DFT results

Experimentally, LiAlH4 (monoclinic, P21/c) has a density of 0.917 g/cm³.
Q: What does GGA-PBEsol give for β-LAH?
A: The density ρ is 1.243 g cm⁻³, the mean NN distance is 1.717 Å, the cell length a is 4.518 Å, the cell length c is 9.940 Å and the mean distance d_avg of the 8 nearest atoms from the Li site is 2.068 Å.

Task: estimate the RPBE result for CrFeHgZn (space group P4mm) (at 6 GPa) (remark: not the ground state; doubtful: it relaxed to a cell whose proportions differ from the given one's by over 8%).
Answer: atomic volume 15.4 Å^3/atom

Q: What does GGA-PBEsol give for one-dimensional long-period superstructure PdCu3 (space group P4/mmm) (+5.4% shear strain between [001] and [100])?
A: The DOS near EF (about ±0.4 eV) is 0.307 states/eV per atom, the ΔE vs. the undeformed cell is 10.71 meV atom⁻¹ and the shear stress τ is 5.196 GPa.

Q: What does GGA-PBE give for Tl3AsSe3 (thallium arsenic selenide) (space group R3m) (on the lattice of Tl3AsS3)?
A: The electron band mass is 0.23 m_0.

Task: estimate the PBE+D3 result for ordered Mg0.5Zn0.5O (space group P4/mmm) (-3% uniaxial strain along [100]).
Answer: atomic volume 9.7 Å^3/atom

Task: estimate the PET-OMat-S (machine-learned potential) result for CdMnTe2 (space group P4/mmm) (remark: not the ground state).
Answer: atomic volume 26.9 Å^3/atom

Q: What does GGA-PBEsol give for La2NiSi6 (space group Amm2) (on the lattice of La2PtSi6)?
A: The mean NN distance is 2.526 Å and the mean distance d_avg of the 5 nearest atoms from the Ni site is 2.340 Å.

Q: What does PET-OMat-S (machine-learned potential) give for rhombohedral RbGeI3 (space group R3m)?
A: The bulk modulus B0 is 7 GPa.